Computed values

When a (110) slab of IrCo<sub>2</sub>Ga (#216) (6.2 Å film) is calculated with PBEsol, the net spin moment is 0.93 μ_B/atom.
We ran PET-MAD-S 1.6 (machine-learned potential) on Ag<sub>3</sub>Pd<sub>2</sub>Sn (#5) and found that its bulk modulus is 108 GPa.
We ran HISS on a neutral Au vacancy (site 5 of 7) in MnAu14Ge (Amm2) (32-atom cell) and found that its near-Fermi-level density of states (DOS, window half-width ≈ 0.4 eV) is 0.270 states/eV per atom, its DOS spin polarization near E<sub>F</sub> is -2.27 % and its largest local magnetic moment (spin contribution) is 4.613 μ_B.
When a (11-20) slab of CsNaPH (#156) (15.2 Å film) is calculated with HSE06, the computed band gap E<sub>g</sub> is 1.55 eV.